Computed values

compound & space group & system & theory & remark & result \\
\hline
clean anatase TiO$_{2}$(101) & - & surface Ti atom (bonded to 5 O, and to Cl of the adsorbate; 0.7 Å below the adsorbate-free surface's top heavy atom; one of 2 alike) beside intact adsorbed AlCl3, coverage = 0.86/nm2 & HSE06 ΔSCF on r²SCAN+rVV10 geometries & its lab check passed, but had no case like this; less sure for a transition metal in a compound & core-level Ti 2p3/2 binding-energy shift (relative to the substrate's own line) -0.09 eV \\
diamond (C) & - & complex of substitutional Mg and substitutional Si ($\mathrm{Mg_{C}}$–$\mathrm{Si_{C}}$), global-minimum configuration found for each charge state & DD-r²SCAN & - & relaxation volume (charge -1, Fermi level at the valence band top) 16.6 Å³; relaxation volume (charge -1, Fermi level at the conduction band bottom) 15.7 Å³; slope of the formation energy with tensile biaxial strain in the (001) plane (charge -1, Fermi level at the valence band top, minimum over orientations) -898 meV/%; slope of the formation energy with tensile biaxial strain in the (001) plane (charge -1, Fermi level at the valence band top, maximum over orientations) -809 meV/%; slope of the formation energy with tensile strain under uniaxial stress along [110] (charge -1, Fermi level at the valence band top, minimum over orientations) -510 meV/%; slope of the formation energy with tensile strain under uniaxial stress along [110] (charge -1, Fermi level at the valence band top, maximum over orientations) -290 meV/% \\
the reaction Ru(cyclo[C(CHCH3)CHCHCHCHCH])(chd)* → Ru(chd)* + cyclo[C(CHCH3)CHCHCHCHCH]* on Ru(0001) & - & chd: 1,3-cyclohexadiene & harmonic transition-state theory on RPBE//rev-vdW-DF2 & an adsorbate's ring lies on the surface, and has nearly left its metal; the barrier may be too low, as DFT didn't follow the whole path & log10 of the forward rate constant in s⁻¹ (200 °C) 8.6; log10 of the forward rate constant in s⁻¹ (300 °C) 9.3; log10 of the forward rate constant in s⁻¹ (400 °C) 9.8 \\
clean (100) surface of ZrN & - & etch step *Zr + *NH2 + HF(g) → *Zr-F + NH3(g) (HF turning NH2 into NH3; once the site has reacted with 2 HF), lateral cell area of 1.36 nm² & r²SCAN+rVV10 & - & Bader charge of the reacting N atom at the transition state -1.40 e; Bader charge of the reacting F atom at the transition state -0.78 e; Bader charge of the reacting H atom at the transition state 0.73 e \\
Nb_3 cluster on 1L-MoSe$_{2}$ & - & minimum-energy configuration found, non-reacted with the surface & rev-vdW-DF2 & the same calculation in r2SCAN+rVV10 missed its lab check; rests on an intact structure that is metastable against reacting with the surface; the program warned about an electronic state & energy to detach one atom as an isolated adatom 3.34 eV \\
ordered Mg$_{0.5}$Zn$_{0.5}$Se & No. 115 & Zr on the Mg site ($\mathrm{Zr_{Mg}}$), ordered alloy & G₀W₀@r²SCAN + r²SCAN+rVV10 relaxation energies & less sure for a partly filled d or f shell; the host's gap may be too narrow; not converged with the cell's size; not checked against measurements & transition level above valence band (+2/+1) 1.95 eV \\
hexagonal La2O3 & P-3m1 & Hf on La's site next to Sr on La's site, in its lowest form at each charge & r2SCAN & the supercell may bias an open shell's anisotropy; unreliable, as a carrier is only weakly bound; not checked against measurements & lowest principal value of the elastic dipole (positive if it expands the crystal) (charge -1, Fermi level at the valence band top) -1.6 eV; middle principal value of the elastic dipole (positive if it expands the crystal) (charge -1, Fermi level at the valence band top) -0.6 eV; highest principal value of the elastic dipole (positive if it expands the crystal) (charge -1, Fermi level at the valence band top) 2.3 eV \\
Co & No. 194 & step along [-12-10] on the (10-10) surface, (20$\bar{2}$1) vicinal slab, no reconstruction, step height 1 layer, terrace width 7.9 Å, short first interlayer spacing on the terrace, second-lowest-energy step-edge termination (PBEsol), minimum coordination number 6 at Co & PBEsol & the same calculation in r2SCAN+rVV10 missed its lab check & step formation energy per period 690 meV; step formation energy per length 281.0 meV/Å \\